Computed values

| Crystal | Symmetry | System | Functional | Remark | Result |
|---|---|---|---|---|---|
| ordered Cd0.5Zn0.5S0.75Se0.25 | #160 | - | Stillinger-Weber (force field) | without LO-TO splitting | highest zone-center phonon 431 cm⁻¹ |
| ordered In0.5Ga0.5S | #15 | (0 1 0) face, 11.9 Å slab | hybrid DFT (HSE06) | - | electron affinity 5.19 eV |